DFT results

## CaYAuAg (space group #216), (110) surface, 7.6 Å thin film
vdW-DF-C09 results
E_vac − E_F: 2.6 eV

## Rh2InSn, (100)-oriented film, slab thickness ca. 9 Å, Miller indices {110} referred to the underlying cubic lattice
DFT-PBEsol results
E_vac − E_F: 4.7 eV

## LaScPd2Ga2, (10-10)-oriented film, approximately 12 Å thick, with Al on the outermost Ga sites
HISS results
E_vac − E_F: 4.4 eV

## BaRhIn2, (001)-oriented film, approximately 8 Å thick, with Al on the outermost In sites
SCAN+rVV10 results
E_vac − E_F: 3.7 eV